DFT results

Compound	Symmetry	Case	Functional	Nearest-neighbor Ba-Te distance (charge state 0) [Å]	Distance of the Ba atom from the lattice site, charge 0 [Å]
α-GeTe	R3m	Ge-site Ba	DD-RSH-CAM	3.24	0.25